Computed values

Formula	Space group	Theory	Remark	top zone-centre optical mode [cm⁻¹]
HfV₃O₈	No. 25	CHGNet 0.3.0 (machine-learned potential)	without LO-TO splitting	628